Calculations on gaseous In(O2CH)3 (name: tris(formato)indium) with ωB97M-V without VV10//ωB97X-D3(BJ) yield a net dipole moment of 0.00 D.
Calculations on a single gas-phase pair of neutral Rb and Bi atoms (lowest electronic state located, positive if the negative end points away from Bi) with scalar-relativistic r²SCAN yield an electric dipole moment at an internuclear distance of 0.35 Å of -3.72 D, an electric dipole moment at an internuclear distance of 0.4 Å of -1.79 D, an electric dipole moment at an internuclear distance of 0.45 Å of -0.09 D, an electric dipole moment at an internuclear distance of 0.5 Å of -1.00 D, an electric dipole moment at an internuclear distance of 0.6 Å of -3.01 D and an electric dipole moment at an internuclear distance of 0.7 Å of -4.86 D.
Calculations on a single gas-phase pair of neutral Cu and I atoms (lowest electronic state located, positive if the negative end points away from I) with scalar-relativistic r²SCAN yield an electric dipole moment at an internuclear distance of 0.3 Å of -1.71 D, an electric dipole moment at an internuclear distance of 0.35 Å of 0.01 D, an electric dipole moment at an internuclear distance of 0.4 Å of -1.28 D, an electric dipole moment at an internuclear distance of 0.45 Å of -0.12 D, an electric dipole moment at an internuclear distance of 0.5 Å of -0.70 D and an electric dipole moment at an internuclear distance of 0.6 Å of -1.35 D.
Calculations on gaseous Ru(MeCp)(dmpd) (name: (2,4-dimethylpentadienyl)(methylcyclopentadienyl)ruthenium) with ωB97M-V without VV10//ωB97X-D3(BJ) yield a net dipole moment of 1.22 D.
With scalar-relativistic r²SCAN, we obtain for an isolated pair of neutral Li and Cd atoms (lowest electronic state found, positive if the Cd end is positive) an electric dipole moment at an internuclear distance of 0.1 Å of 0.24 D, an electric dipole moment at an internuclear distance of 0.125 Å of 0.27 D, an electric dipole moment at an internuclear distance of 0.15 Å of 0.27 D, an electric dipole moment at an internuclear distance of 0.2 Å of 0.30 D, an electric dipole moment at an internuclear distance of 0.25 Å of -0.94 D and an electric dipole moment at an internuclear distance of 0.3 Å of -1.05 D.
With scalar-relativistic r²SCAN, we obtain for a single gas-phase pair of neutral In and I atoms (lowest electronic state located, positive if the negative end points away from I) an electric dipole moment at an internuclear distance of 1.4 Å of 2.57 D, an electric dipole moment at an internuclear distance of 1.5 Å of 2.54 D, an electric dipole moment at an internuclear distance of 1.6 Å of 2.47 D, an electric dipole moment at an internuclear distance of 1.8 Å of 2.10 D, an electric dipole moment at an internuclear distance of 2 Å of 1.38 D and an electric dipole moment at an internuclear distance of 2.2 Å of 0.36 D.
With PBE0-D3(BJ), we obtain for gaseous WO2I2 a molecular dipole of 2.52 D, an E$_{HOMO}$ of -8.41 eV, a calculated HOMO–LUMO separation of 4.86 eV, a zero-point energy of 20.7 kJ mol⁻¹ and a S° at 298 K of 380 J/(mol K).
Calculations on gaseous SnF(OH)3 with PBE0-D3(BJ) yield a magnitude of the dipole moment of 1.23 D, an E$_{HOMO}$ of -9.54 eV, a calculated ε$_{LUMO}$ − ε$_{HOMO}$ of 7.35 eV, a ZPE of 108.7 kJ mol⁻¹, a standard molar entropy S°_m(298 K) of 388 J/(mol K) and a harmonic wavenumber of the strongest infrared band of 3892 1/cm.
With PBE0-D3(BJ), we obtain for gaseous ZrCl4(PH3) a magnitude of the dipole moment of 4.33 D, an E$_{HOMO}$ of -8.54 eV, a calculated ε$_{LUMO}$ − ε$_{HOMO}$ of 6.03 eV, a ZPE of 83.2 kJ mol⁻¹, a standard molar entropy S°_m(298 K) of 442 J/(mol K) and a harmonic wavenumber of the strongest infrared band of 404 1/cm.
With ωB97X-D3(BJ), we obtain for gaseous MoO(CH3O)(OH)Br2 a net dipole moment of 2.74 D.
Calculations on gaseous SnH3Me (name: trihydrido(methyl)tin) with ωB97M-V without VV10//ωB97X-D3(BJ) yield a net dipole moment of 0.74 D.
With ωB97M-V without VV10//ωB97X-D3(BJ), we obtain for gaseous ICl3 (name: iodine trichloride) a net dipole moment of 0.31 D.
Calculations on gaseous SeH(NiPr2) with PBE0-D3(BJ) yield a magnitude of the dipole moment of 1.45 D, an E$_{HOMO}$ of -6.42 eV, a calculated ε$_{LUMO}$ − ε$_{HOMO}$ of 6.08 eV, a ZPE of 531.6 kJ mol⁻¹, a standard molar entropy S°_m(298 K) of 429 J/(mol K) and a harmonic wavenumber of the strongest infrared band of 3130 1/cm.
Calculations on an isolated pair of neutral Ti and Te atoms (lowest electronic state found, positive if the Te end is positive) with scalar-relativistic r²SCAN yield an electric dipole moment at an internuclear distance of 1.2 Å of -0.85 D, an electric dipole moment at an internuclear distance of 1.3 Å of -0.56 D, an electric dipole moment at an internuclear distance of 1.4 Å of -0.58 D, an electric dipole moment at an internuclear distance of 1.5 Å of -1.09 D, an electric dipole moment at an internuclear distance of 1.6 Å of -2.19 D and an electric dipole moment at an internuclear distance of 1.8 Å of -3.69 D.
Calculations on an isolated pair of neutral Sb and Hf atoms (lowest electronic state found, positive if the Hf end is positive) with scalar-relativistic r²SCAN yield an electric dipole moment at an internuclear distance of 1.5 Å of 0.58 D, an electric dipole moment at an internuclear distance of 1.6 Å of 0.50 D, an electric dipole moment at an internuclear distance of 1.8 Å of 1.91 D, an electric dipole moment at an internuclear distance of 2 Å of 3.15 D, an electric dipole moment at an internuclear distance of 2.2 Å of 3.94 D and an electric dipole moment at an internuclear distance of 2.4 Å of 4.35 D.
Calculations on gaseous Rh(C6H10)(C5H5) (C6H10 has SMILES C=CCCC=C) (from the crystal with space group Pc, 2 formula units per primitive cell, hypothetical packing copied from the Co analogue, an ordered model of a disordered crystal) with rev-vdW-DF2 yield a permanent electric dipole moment (μ) of 0.50 D and a mean distance between bonded rhodium and carbon atoms of 2.199 Å.
With ωB97M-V without VV10//ωB97X-D3(BJ), we obtain for gaseous AlOF2 (name: difluorooxoaluminium) a net dipole moment of 0.17 D.
Calculations on gaseous Sn(HCOO)Cl3 with ωB97X-D3(BJ) yield a net dipole moment of 2.78 D.
Calculations on a single gas-phase pair of neutral Na and Fe atoms (lowest electronic state located, positive if the negative end points away from Fe) with scalar-relativistic r²SCAN yield an electric dipole moment at an internuclear distance of 1 Å of -2.66 D, an electric dipole moment at an internuclear distance of 1.1 Å of -3.00 D, an electric dipole moment at an internuclear distance of 1.2 Å of -2.67 D, an electric dipole moment at an internuclear distance of 1.3 Å of -2.47 D, an electric dipole moment at an internuclear distance of 1.4 Å of -3.31 D and an electric dipole moment at an internuclear distance of 1.5 Å of -3.12 D.
With ωB97M-V without VV10//ωB97X-D3(BJ), we obtain for gaseous IrF(CO)3 (name: tricarbonylfluoroiridium) a net dipole moment of 2.31 D.
With scalar-relativistic r²SCAN, we obtain for a single gas-phase pair of neutral H and Ar atoms (lowest electronic state located, positive if the negative end points away from Ar) an electric dipole moment at an internuclear distance of 1.2 Å of 2.02 D, an electric dipole moment at an internuclear distance of 1.3 Å of 1.85 D, an electric dipole moment at an internuclear distance of 1.4 Å of 1.64 D, an electric dipole moment at an internuclear distance of 1.5 Å of 1.43 D, an electric dipole moment at an internuclear distance of 1.6 Å of 1.24 D and an electric dipole moment at an internuclear distance of 1.8 Å of 0.91 D.
Calculations on an isolated pair of neutral Lu and Os atoms (lowest electronic state found, positive if the Os end is positive) with scalar-relativistic r²SCAN yield an electric dipole moment at an internuclear distance of 0.45 Å of 0.62 D, an electric dipole moment at an internuclear distance of 0.5 Å of -0.92 D, an electric dipole moment at an internuclear distance of 0.6 Å of -2.50 D, an electric dipole moment at an internuclear distance of 0.7 Å of -4.88 D, an electric dipole moment at an internuclear distance of 0.8 Å of -3.87 D and an electric dipole moment at an internuclear distance of 0.9 Å of -3.27 D.
With rev-vdW-DF2, we obtain for gaseous BeCl2 (from the crystal with space group Ibam, 2 formula units per primitive cell) a permanent electric dipole moment (μ) of 0.00 D and a smallest harmonic vibrational wavenumber ν̃_min of 234 1/cm.
Calculations on gaseous GaMe(NH2)2 (name: diamido(methyl)gallium) with ωB97M-V without VV10//ωB97X-D3(BJ) yield a net dipole moment of 0.16 D.
Calculations on gaseous ZnH(NiPr2) with PBE0-D3(BJ) yield a magnitude of the dipole moment of 0.88 D, an E$_{HOMO}$ of -5.72 eV, a calculated ε$_{LUMO}$ − ε$_{HOMO}$ of 5.52 eV, a ZPE of 526.2 kJ mol⁻¹, a standard molar entropy S°_m(298 K) of 431 J/(mol K) and a harmonic wavenumber of the strongest infrared band of 2005 1/cm.
Calculations on gaseous InCl3 (name: indium trichloride) with ωB97M-V without VV10//ωB97X-D3(BJ) yield a net dipole moment of 0.01 D.
Calculations on gaseous [TiH4]2 with PBE0-D3(BJ) yield a magnitude of the dipole moment of 4.28 D, an E$_{HOMO}$ of -7.96 eV, a calculated ε$_{LUMO}$ − ε$_{HOMO}$ of 4.56 eV, a ZPE of 140.0 kJ mol⁻¹, a standard molar entropy S°_m(298 K) of 316 J/(mol K) and a harmonic wavenumber of the strongest infrared band of 1601 1/cm.
With ωB97M-V without VV10//ωB97X-D3(BJ), we obtain for gaseous HfF4(C2H4) (name: (ethylene)tetrafluorohafnium) a net dipole moment of 3.32 D.
With PBE0-D3(BJ), we obtain for gaseous Ba(iPr-fmd)2 (iPr-fmd: N,N'-diisopropylformamidinato) a magnitude of the dipole moment of 2.76 D, an E$_{HOMO}$ of -5.34 eV, a calculated ε$_{LUMO}$ − ε$_{HOMO}$ of 4.55 eV, a ZPE of 1127.3 kJ mol⁻¹, a standard molar entropy S°_m(298 K) of 716 J/(mol K) and a harmonic wavenumber of the strongest infrared band of 1625 1/cm.
With ωB97M-V without VV10//ωB97X-D3(BJ), we obtain for gaseous YO(OH) (name: hydroxooxoyttrium) a net dipole moment of 6.63 D.
With rev-vdW-DF2, we obtain for gaseous Al2(C5H9O2)2(Et)4 (C5H9O2 has SMILES [O-]CC1CCCO1) (from the crystal with space group P21/c, 4 formula units per primitive cell) a permanent electric dipole moment (μ) of 0.00 D, a mean distance between bonded aluminum and oxygen atoms of 2.016 Å and a mean distance between bonded aluminum and carbon atoms of 1.990 Å.
Calculations on gaseous Mo(NtBu)2(NEtMe)2 with PBE0-D3(BJ) yield a magnitude of the dipole moment of 0.21 D, an E$_{HOMO}$ of -5.48 eV, a calculated ε$_{LUMO}$ − ε$_{HOMO}$ of 5.01 eV, a ZPE of 1243.4 kJ mol⁻¹, a standard molar entropy S°_m(298 K) of 731 J/(mol K) and a harmonic wavenumber of the strongest infrared band of 1274 1/cm.